* dissociation of adsorbed CH3C(O)CHC(CH2)O into adsorbed CH2C(O)CHC(CH2)O and H on Rh(111): harmonic transition-state theory on rev-vdW-DF2 (remark: this method missed its lab check on barriers) log10 of the forward rate constant in s⁻¹ at 200 °C 10.7, log10 of the forward rate constant in s⁻¹ at 300 °C 10.9, log10 of the forward rate constant in s⁻¹ at 400 °C 11.1, log10 of the reverse rate coefficient in s⁻¹ per surface site at 300 °C, for unit coverages of the reacting species 7.7
* reaction Ru(Me-amd)* + O* → Ru* + CH3NC(CH3)(O)NCH3* on Ru(0001), Me-amd: N,N'-dimethylacetamidinate: harmonic transition-state theory on r2SCAN+rVV10//rev-vdW-DF2 (remark: the same calculation in rev-vdW-DF2 missed its lab check on barriers; the saddle is only one stage's, and another may be higher; DFT didn't follow the whole path) log10 of the forward rate constant in s⁻¹ at 200 °C, per site at unit coverages -14.9, log10 of the forward rate constant in s⁻¹ at 300 °C, per site at unit coverages -10.2, log10 of the forward rate constant in s⁻¹ at 400 °C, per site at unit coverages -6.9, log10 of the reverse rate coefficient in s⁻¹ per surface site at 300 °C, for unit coverages of the reacting species 0.2
* the reaction SiF2* → SiF* + F* on Si-terminated CoSi2(111): harmonic transition-state theory on rev-vdW-DF2 (remark: this method missed its lab check on barriers) log10 of the forward rate constant in s⁻¹ at 200 °C 1.9, log10 of the forward rate constant in s⁻¹ at 300 °C 3.8, log10 of the forward rate constant in s⁻¹ at 400 °C 5.1, log10 of the reverse rate coefficient in s⁻¹ per surface site at 300 °C, for unit coverages of the reacting species 6.4, log10 of the reaction probability per gas-surface collision at 300 °C 0.0
* SiF2I* → SiFI* + F* on the Si-terminated (10-11) surface of hexagonal MoSi2: harmonic transition-state theory on r2SCAN+rVV10//rev-vdW-DF2 (remark: the same calculation in rev-vdW-DF2 missed its lab check on barriers) log10 of the forward rate constant in s⁻¹ at 200 °C 9.4, log10 of the forward rate constant in s⁻¹ at 300 °C 9.9, log10 of the forward rate constant in s⁻¹ at 400 °C 10.2
* bond-breaking step that turns adsorbed Al(CH3)F into adsorbed Al(CH3) plus fluorine adatom on Al/Co-terminated CoAl(110): harmonic transition-state theory on r2SCAN+rVV10//rev-vdW-DF2 (remark: the same calculation in rev-vdW-DF2 missed its lab check on barriers; the slab's lower magnetic state isn't used) log10 of the forward rate constant in s⁻¹ at 200 °C 7.5, log10 of the forward rate constant in s⁻¹ at 300 °C 8.4, log10 of the forward rate constant in s⁻¹ at 400 °C 9.1, log10 of the reverse rate coefficient in s⁻¹ per surface site at 300 °C, for unit coverages of the reacting species 11.5
* Mo(CH2CHCH)(ads) → Mo(ads) + CH2CHCH(ads) on Mo(110): harmonic transition-state theory on r2SCAN+rVV10//rev-vdW-DF2 (remark: the same calculation in rev-vdW-DF2 missed its lab check on barriers) log10 of the forward rate constant in s⁻¹ at 200 °C 8.1, log10 of the forward rate constant in s⁻¹ at 300 °C 8.9, log10 of the forward rate constant in s⁻¹ at 400 °C 9.4, log10 of the reverse rate coefficient in s⁻¹ per surface site at 300 °C, for unit coverages of the reacting species 6.6
* reaction Ir(MeCp)(cod)* → Ir(cod)* + (MeCp)* on Ir(111), cod: 1,5-cyclooctadiene: harmonic transition-state theory on RPBE//rev-vdW-DF2 (remark: the saddle is mainly another motion than the bond's breaking; the reactant is unbound in this method, so this means little) log10 of the forward rate constant in s⁻¹ at 200 °C 0.6, log10 of the forward rate constant in s⁻¹ at 300 °C 2.8, log10 of the forward rate constant in s⁻¹ at 400 °C 4.4
* the reaction SiCl2N(C(CH3)(NCH3))(CH3)* → Me-amd* + SiCl2* on Si-terminated IrSi(011) (axes b < a < c), Me-amd: N,N'-dimethylacetamidinate: harmonic transition-state theory on rev-vdW-DF2 (remark: this method missed its lab check on barriers) log10 of the forward rate constant in s⁻¹ at 200 °C 5.9, log10 of the forward rate constant in s⁻¹ at 300 °C 6.9, log10 of the forward rate constant in s⁻¹ at 400 °C 7.5, log10 of the reverse rate coefficient in s⁻¹ per surface site at 300 °C, for unit coverages of the reacting species 4.8